Simulation summary

At the rev-vdW-DF2 level, atomic B on the Al-terminated Al3Ti(110) surface (1.4 B atoms/nm², most stable site) shows a vertical position of B above the clean surface's outermost atoms of 0.33 Å, a nearest B–Al separation of 2.12 Å, a nearest B–Ti separation of 2.22 Å and a B Bader charge of -2.02 e.